Computed values

Pt3PdHf2 (space group P4mm, tetragonal) by r²SCAN => occupation n_5d per Hf atom 2.9, DOS-weighted average of E − EF over occupied Hf 5d states -2.93 eV, occupation n_4d per Pd atom 9.3, DOS-weighted average of E − EF over occupied Pd 4d states -2.86 eV, occupation n_5d per Pt atom 9.0, DOS-weighted average of E − EF over occupied Pt 5d states -3.09 eV